Computed values

Calculations on cubic GaTi4Se8 (F-43m) with DFT-r2SCAN yield an enthalpy of formation of -1.23 eV atom⁻¹.
With r2SCAN+rVV10, we obtain for tetragonal Tl3Au2Br7 (I4/mmm) an enthalpy of formation of -0.55 eV atom⁻¹.